Calculated properties

Formula, Case, Method, Remark, "Zn 2p3/2 core ionization energy (relative to the vacuum level of the surface with no adsorbate, calibrated using one experimental peak) [eV]"
"hydroxylated wurtzite ZnO(10-10) with 3.0 on-top OH, 3.0 μ-OH and 3.0 H2O per square nanometre", "surface Zn atom (bonded to 3 O, and to Cl of the adsorbate; 1.6 Å below the adsorbate-free surface's top heavy atom) beside reacted SiMe3Cl (split into C3H10OSi (with OH from the slab, with no bond to the surface) and Cl (on Zn)), at a coverage of 0.75/nm²", r2SCAN ΔSCF on r2SCAN+rVV10 geometries, "its lab check passed, but had no case like this; its calibration, in a metal, may not carry over; other products may be lower", 1026.28